Simulation summary

[HSE] germanium vacancy close to the Ge(001)/Al2O3 interface, site coordinated to 4 Ge in the Ge layer, 7.6 Å below its upper (001) interface with Al2O3 (interface 1) (remark: one site in one model; a nearby site is lower; a lower state of another sort isn't counted; not converged with the cell's size; this method missed its lab check): vertical (Franck–Condon) transition level from charge state -2 to -3, above E_V of Ge = 0.70 eV, E_rel (q: -2 → -3, after the vertical transition) = 0.08 eV, vertical (Franck–Condon) transition level from charge state -3 to -2, above E_V of Ge = 0.54 eV, E_rel (q: -3 → -2, after the vertical transition) = 0.08 eV, mass-weighted displacement ΔQ between charge states -2 and -3 = 2.2 amu^½ Å